{"compound": "TiHfAsP", "space_group": "P63mc", "system": "Se(P) defect, 1 out of 8", "method": "HSE06 hybrid DFT", "substitution energy [eV]": 0.8}
{"compound": "Zn2PbSrO2S2", "space_group": "P3m1", "system": "freestanding sheet, layer count 1", "method": "HSE06 hybrid DFT", "remark": "doubtful", "electron affinity [eV]": 6.0}
{"compound": "SrPdSb", "space_group": "P-6m2", "method": "PET-OMat-S (machine-learned potential)", "lowest zone-center optical phonon frequency (negative if imaginary) [1/cm]": 56.46}
{"compound": "Ga6PAs5", "space_group": "Cm", "system": "(010) surface, 11.9 Å film", "method": "HSE06@PBE", "electron affinity [eV]": 3.7}